First-principles data

harmonic transition-state theory on RPBE//rev-vdW-DF2 run on reaction MoH2Cp2* + H* → MoH2(Cp)* + CpH* on Mo(111) (remark: an adsorbate's ring lies on the surface, and has nearly left its metal; the saddle is only one stage's, and another may be higher; the barrier may be far too high, as the path may not begin at the reactant's lowest pose; DFT didn't follow the whole path) finished: log10 of the forward reaction rate per site in s⁻¹ at unit coverages and 200 °C = -6.0, log10 of the forward reaction rate per site in s⁻¹ at unit coverages and 300 °C = -2.7, log10 of the forward reaction rate per site in s⁻¹ at unit coverages and 400 °C = -0.3
harmonic transition-state theory on rev-vdW-DF2 run on reaction Ru(chd)(CO)3* → Ru(cyclo[CH2CHCHCHCHCH])(CO)3* + H* on Al-terminated RuAl(100) precovered with 4.3 C2H5 per nm², 1.61 nm² cell, chd: 1,3-cyclohexadiene (remark: this method missed its lab check on clean surfaces' barriers; the barrier may be too high, as the path starts above the reactants' lowest state; no saddle was found on the path; may be too fast, as any rise to the separated fragments isn't counted) finished: log10 of the forward rate coefficient in s⁻¹ at 200 °C = -8.9, log10 of the forward rate coefficient in s⁻¹ at 300 °C = -5.2, log10 of the forward rate coefficient in s⁻¹ at 400 °C = -2.6, log10 γ (reaction probability per gas-phase collision with the surface, no blocking by the layer, 300 °C) = -18.1
harmonic transition-state theory on optB88-vdW//rev-vdW-DF2 run on the reaction Al(CH3)2* + NiCl2* → Al(CH3)2Cl* + NiCl* on Al-terminated Ni2Al3(10-11) (remark: the same calculation in rev-vdW-DF2 missed its lab check on barriers; the saddle is only one stage's, and another may be higher; DFT didn't follow the whole path) finished: log10 of the forward reaction rate per site in s⁻¹ at unit coverages and 200 °C = 11.0, log10 of the forward reaction rate per site in s⁻¹ at unit coverages and 300 °C = 11.1, log10 of the forward reaction rate per site in s⁻¹ at unit coverages and 400 °C = 11.2, log₁₀(k_−1/s⁻¹), reverse step, per site with θ = 1 for each reacting adsorbate, T = 300 °C = 9.5
harmonic transition-state theory on r2SCAN+rVV10//rev-vdW-DF2 run on dissociation of adsorbed HCOOH into adsorbed COOH and H on CO-precovered Ru(101̄5) (8.9 CO per nm²), 1.35 nm² cell (remark: the same calculation in rev-vdW-DF2 missed its lab check on clean surfaces' barriers; the layer rearranges into a higher form than its reference, and a lower one may exist; the barrier may be too high, as the path starts above the reactants' lowest state; the search may have missed a lower arrangement of the layer) finished: log10 of the forward rate coefficient in s⁻¹ at 200 °C = 8.8, log10 of the forward rate coefficient in s⁻¹ at 300 °C = 9.5, log10 of the forward rate coefficient in s⁻¹ at 400 °C = 10.0, log₁₀(k_−1/s⁻¹), reverse step, per site with θ = 1 for each reacting adsorbate, T = 300 °C = 8.0
harmonic transition-state theory on optB88-vdW//rev-vdW-DF2 run on reaction Co(EtCp)2* → Co(cyclo[C(CHCH3)CHCHCHCH])(EtCp)* + H* on Si-terminated CoSi2(111) precovered with 4.7 I per nm², 1.49 nm² cell (remark: the same calculation in rev-vdW-DF2 missed its lab check on clean surfaces' barriers; includes a transfer of charge that depends on the cell, and is probably overstated; may be too fast, as any rise to the separated fragments isn't counted) finished: log10 of the forward rate coefficient in s⁻¹ at 200 °C = 1.9, log10 of the forward rate coefficient in s⁻¹ at 300 °C = 3.8, log10 of the forward rate coefficient in s⁻¹ at 400 °C = 5.2
harmonic transition-state theory on r2SCAN+rVV10//rev-vdW-DF2 run on *Al(CH₃)₃Cl → *Al(CH₃)₃ + *Cl on NiAl(100) (Al-terminated) (remark: the same calculation in rev-vdW-DF2 missed its lab check on barriers; a bond is so stretched that an adsorbate may be little more than its pieces) finished: log10 of the forward rate coefficient in s⁻¹ at 200 °C = 12.3, log10 of the forward rate coefficient in s⁻¹ at 300 °C = 12.3, log10 of the forward rate coefficient in s⁻¹ at 400 °C = 12.3
harmonic transition-state theory on r2SCAN+rVV10//rev-vdW-DF2 run on the reaction CH3OH* → CH3O* + H* on Ir(211) precovered with 9.1 CO per nm², 1.09 nm² cell (remark: the same calculation in rev-vdW-DF2 missed its lab check on clean surfaces' barriers) finished: log10 of the forward rate coefficient in s⁻¹ at 200 °C = 5.4, log10 of the forward rate coefficient in s⁻¹ at 300 °C = 6.6, log10 of the forward rate coefficient in s⁻¹ at 400 °C = 7.5, log₁₀(k_−1/s⁻¹), reverse step, per site with θ = 1 for each reacting adsorbate, T = 300 °C = 9.4
harmonic transition-state theory on optB88-vdW//rev-vdW-DF2 run on elementary step CoCl₂* → CoCl* + Cl* over Co/Si-terminated CoSi(100) with 20.5 Co adatoms per nm², 1.17 nm² cell (remark: the same calculation in rev-vdW-DF2 missed its lab check on clean surfaces' barriers; it may split as it lands) finished: log10 of the forward rate coefficient in s⁻¹ at 200 °C = 12.0, log10 of the forward rate coefficient in s⁻¹ at 300 °C = 12.1, log10 of the forward rate coefficient in s⁻¹ at 400 °C = 12.2
harmonic transition-state theory on rev-vdW-DF2 run on the reaction Zr(N(CH3)2)4* → Zr(CH3NCH2)(N(CH3)2)3* + H* on Al-terminated D023-ZrAl3(110) (remark: this method missed its lab check on barriers; the barrier may be too low, as DFT didn't follow the whole path) finished: log10 of the forward rate coefficient in s⁻¹ at 200 °C = 6.2, log10 of the forward rate coefficient in s⁻¹ at 300 °C = 7.4, log10 of the forward rate coefficient in s⁻¹ at 400 °C = 8.2, log₁₀(k_−1/s⁻¹), reverse step, per site with θ = 1 for each reacting adsorbate, T = 300 °C = 3.6, log10 of the reactive sticking probability at 300 °C = 0.0
harmonic transition-state theory on optB88-vdW//rev-vdW-DF2 run on dissociation of adsorbed Rh(CH₂CHCH₂)(CO)₂ to adsorbed Rh(CH₂CHCH₂)(CO) and CO on the Rh(111) surface with NH preadsorbed at a coverage of 6.0 nm⁻², 1.01 nm² cell (remark: the same calculation in rev-vdW-DF2 missed its lab check on clean surfaces' barriers; the layer rearranges into a higher form than its reference, and a lower one may exist; may be too fast, as any rise to the separated fragments isn't counted) finished: log10 of the forward rate coefficient in s⁻¹ at 200 °C = 11.5, log10 of the forward rate coefficient in s⁻¹ at 300 °C = 11.8, log10 of the forward rate coefficient in s⁻¹ at 400 °C = 12.0, log10 γ (reaction probability per gas-phase collision with the surface, no blocking by the layer, 300 °C) = 0.0
harmonic transition-state theory on rev-vdW-DF2 run on splitting of surface-bound SiHCl into surface-bound SiH and one chlorine adatom on the nickel/silicon-terminated (010) face of NiSi (b the shortest axis, c the longest) (remark: this method missed its lab check on barriers; the saddle is mainly another motion than the bond's breaking) finished: log10 of the forward rate coefficient in s⁻¹ at 200 °C = 8.2, log10 of the forward rate coefficient in s⁻¹ at 300 °C = 9.0, log10 of the forward rate coefficient in s⁻¹ at 400 °C = 9.6, log₁₀(k_−1/s⁻¹), reverse step, per site with θ = 1 for each reacting adsorbate, T = 300 °C = 7.2
harmonic transition-state theory on RPBE//rev-vdW-DF2 run on reaction Ti(N(CH3)2)2Cl* → Ti(N(CH3)2)Cl* + N(CH3)2* on N/Ti-terminated TiN(100) finished: log10 of the forward rate coefficient in s⁻¹ at 200 °C = -2.0, log10 of the forward rate coefficient in s⁻¹ at 300 °C = 0.7, log10 of the forward rate coefficient in s⁻¹ at 400 °C = 2.6, log₁₀(k_−1/s⁻¹), reverse step, per site with θ = 1 for each reacting adsorbate, T = 300 °C = 3.6